Calculated properties

PBEsol ΔSCF on r2SCAN+rVV10 geometries gives a surface Ta atom (bonded to H and 10 Ta, and to Si of the adsorbate; 0.1 Å above the adsorbate-free surface's top heavy atom; Ta-Ta 2.85 to 3.37 Å, Ta-adsorbate Si 2.93 Å; one of 2 alike) beside reacted Si2H6 (split into H2Si2 (on Ta) and 4 × H (on Ta)) on pristine tantalum (110) substrate (surface concentration Γ = 0.81 nm⁻²) (remark: its lab check passed, but had no case like this; other products may be lower) a Ta 4f7/2 core-level binding energy relative to EF (calibrated against one experimental peak) of 22.12 eV and a binding energy offset of the tantalum 4f7/2 photoemission peak from the substrate's own peak of 0.55 eV.

binary-encounter-Bethe (BEB) theory on Hartree-Fock orbitals with an ωB97M-V threshold predicts that gaseous InCl2(OH) (name: dichloro(hydroxo)indium) (remark: this method missed its lab check) has a peak value of the total electron ionisation cross-section Q_ion of 11.2 Å².

HSE06 on r2SCAN geometries gives an O atom (bonded to 2 In and 2 Zn; 3.46 Å from the defect) at an O vacancy (charge +2; the missing O was bonded to 5 Zn; nearest metals Zn at 2.0 Å, Zn at 2.1 Å, Zn at 2.1 Å, Zn at 2.5 Å and Zn at 2.5 Å) in amorphous In-Zn oxide (In:Zn = 1:2) (remark: such values missed their lab check; a learned potential made the glass; includes a lasting rearrangement of the glass; the sign means little, as η is near 1) a NQCC C_Q for ¹⁷O of -2.02 MHz.

PBEsol on r2SCAN geometries predicts that cobalt diffusion by exchange with a vacancy in Al3Nb (space group I4/mmm, #139) (on the Al sublattice, in a pair with one Al vacancy) (remark: the same calculation in r2SCAN missed its lab check) has an activation energy of diffusion at a fixed vacancy concentration of 1.43 eV.

PBEsol at r2SCAN's lattice gives the Si_Zr–Si_Zr pair in monoclinic O2Zr (charge 0, C1 symmetry, local vibrational mode: the 3rd highest of 3) (remark: its lab check passed, but had no case like this) a vibrational wavenumber in the harmonic approximation using a cell with 72 sites and a single k point of 836 cm^-1.

DD-r2SCAN predicts that a vacancy of Ga next to interstitial H in zinc-blende GaAs (space group F-43m) (in its lowest form at each charge) has a relaxation volume at charge -1, Fermi level at the top of the valence band of -6.3 Å3, a relaxation volume ΔV_rel of the -1 charge state, Fermi energy at the conduction band edge of -24.5 Å3, a lowest (most negative or least positive) strain derivative of the formation energy among defect orientations, (001) biaxial tension, charge state -1, Fermi level at the valence band maximum of 12 meV/%, a maximum dE_f/dε over defect orientations for biaxial tensile strain in the (001) plane, q = -1, EF at the VBM of 45 meV/%, a dE_f/dε for uniaxial stress ∥ [110] (ε > 0 in tension, q = -1, EF = E_VBM, min. over orientations) of -11 meV/% and a formation energy change per unit tensile strain under [110] uniaxial stress, highest value over orientations, q = -1, EF at the valence band maximum of 37 meV/%.

r2SCAN predicts that cation-codoped polar orthorhombic ZrO2 containing Sc (6.25% of cation sites) and W (3.12% of cation sites) (fully relaxed, one Zr29Sc2WO64 SQS, uniform switching through the tetragonal P4_2/nmc structure) (remark: not checked against measurements) has a polarization switching barrier of 40.7 meV per formula unit, a ΔE(reversed − initial), same dopant site occupancy of -0.8 meV per formula unit and a Psp (half the switching charge along c) of 50.8 μC/cm2.

r2SCAN gives N on O's site near the interface of SiO2 on Si(001) (layer: amorphous SiO2, distance from interface 2: 0.5 Å, bonded atoms: 2 Si) (remark: one site in one model; includes a wider rearrangement of the stack; the same calculation in HSE06 missed its lab check) an effective Hubbard correlation energy U of the defect at charge 0 of 1.34 eV.

r2SCAN on PBEsol geometries predicts that a random distribution of Ni on the Co sublattice of CoSi2 (space group Fm-3m, #225) (concentration 75% on the cobalt sublattice, 25.1 per 100 sites overall) has an approximate Co share of the projected DOS at the Fermi level of 18 %, an approximate Si share of the projected DOS at the Fermi level of 33 % and an approximate Ni share of the projected DOS at the Fermi level of 50 %.

HSE06 gives the H_i–Ga_Al pair in sapphire (Al2O3) (net spin moment: 0 μB for charge +1, 1 μB for charge 0, metastable defect configuration for charge +1) (remark: one charge is never the lowest (negative U); from an extrapolated curve; such values missed their lab check) a Franck–Condon shift dFC in charge state 0, from the geometry of charge state +1 of 4.10 eV.

r2SCAN predicts that an O atom (bonded to 1 Ga and 2 Zn at 1.83 to 2.00 Å) in amorphous GaZnO_x (Ga/Zn = 1/2) (quenched sample no. 6, free of defects) (remark: such values missed their lab check; a learned potential made the glass) has a NQCC C_Q for ¹⁷O of 4.86 MHz and an EFG tensor asymmetry of 0.41.

HSE06 at r2SCAN's lattice predicts that the Li_Ga defect in β-Ga2O3 (defect charge +1, Ga site with coordination number 4, local symmetry Cs) (remark: the ground state's spin is unsure) has an interatomic distance d_Li–O from the defect Li, averaged over 3 adjacent O atoms of 1.878 Å.